{"compound": "Au₇Pd₂In₂", "space_group": "C2/m, #12", "method": "r2SCAN", "mean distance from the Pd site to its 11 nearest neighbours [Å]": 2.989}